Computed values

crystal & symmetry & system & lab value & functional & remark & result \\
\hline
wurtzite GaAs & P63mc & - & GaAs (F-43m): Young's modulus 117 GPa; GaAs (phase not stated): shear modulus 46.6 GPa (isotropic average) & GFN1-xTB (tight binding) & - & Voigt–Reuss–Hill shear modulus 28.42 GPa; Young's modulus (Voigt–Reuss–Hill average) 72.53 GPa; single-crystal elastic constant C11 95.41 GPa; single-crystal elastic constant C12 35.84 GPa; single-crystal elastic constant C13 26.25 GPa; single-crystal elastic constant C33 118.4 GPa \\
(11-20) CrMnTe2 surface & R3m, No. 160 & film thickness 6.6 Å & - & MACE-MPA-0 (machine-learned potential) & - & specific surface energy 0.34 J m⁻² \\
(1 0 0) AlPb surface & C2/m, No. 12 & film thickness 5.3 Å & - & DFT (PBEsol) & - & WF 3.86 eV \\
(10-10) 2H-SiC surface & - & 16.0 Å layer with hydrogen surface passivation & - & HSE06 hybrid DFT & - & electron affinity χ 2.07 eV \\
SrZn2Sb2 & P-3m1 & (10-11) surface, 6.9 Å film & - & PET-OMat-S (machine-learned potential) & - & specific surface energy 0.45 J m⁻² \\
MgZn2Cd2O5 & Cm & - & - & DFT (PBEsol) & - & harmonic average of the effective mass of holes over crystal directions 0.327 m_0; ΔH_mix relative to MgZn4O5 (Cm) and MgCd4O5 (Cm) 9.052 meV per atom \\
(0 1 0) ordered Ga0.5Al0.5Sb surface & Cm, No. 8 & film thickness 4.4 Å & - & DFT-LDA & - & valence band maximum below the vacuum level 5.06 eV \\
VS2 & P6_3/mmc, No. 194 & neutral S vacancy, 24-atom simulation cell & - & PBE+D3(BJ) & - & average displacement of first-nearest-neighbor atoms away from the defect site 0.186 Å; largest displacement of a host atom 0.510 Å \\
Mn2As & P4/nmm & neutral Mn vacancy (12-fold site), 24-atom cell & - & DFT (PBEsol) & - & DOS within ~0.4 eV of EF 0.750 states/eV per atom; near-EF spin polarization -19.33 %; total spin magnetic moment of the cell 36.11 μB; maximum site-projected spin moment 2.923 μB \\
In2GaAl3N6 & Cm, No. 8 & Zn at the In position (site 1 of 2), 1 out of 6 & - & DFT-LDA & - & calculated max. energy gap near EF 1.792 eV; calculated gap between the highest occupied and lowest unoccupied levels 0.000 eV \\
InSb & - & (100) slab, ca. 8 Å thick, outermost antimony exchanged for phosphorus & - & DFT (PBEsol) & - & DOS within ~0.2 eV of EF 0.636 states/eV per atom \\
(1 1 0) Mn surface & Fm-3m, No. 225 & film thickness 13.5 Å & - & DFT (PBEsol) & doubtful & specific surface energy 3.40 J m⁻² \\
Y2InGa3N6 & P31m, No. 157 & - & - & rev-vdW-DF2 & - & CBM effective mass 0.16 m_0 \\
Ti3Al5 & Pmmm, No. 47 & neutral Al vacancy (site 3 of 4), 32-atom simulation cell & - & DFT (PBEsol) & - & DOS within ~0.4 eV of EF 0.656 states/eV per atom \\
AlB2-type VB2 & P6/mmm & - & - & LAK & - & DOS within ~0.4 eV of EF 0.378 states/eV per atom \\
NiAl5 & C2/m, No. 12 & Ge at the Al position (site 1 of 3), biaxial ε∥ = +4.5% in (001) ({111} in cubic indices), 20% Ge & - & DFT (PBEsol) & - & unit-cell edge length a 4.926 Å; lattice parameter b 8.696 Å; cell length c 4.608 Å; average distance from the dopant site to its 12 nearest neighbors 2.823 Å; per-atom volume change ΔV/V0 0.298 % \\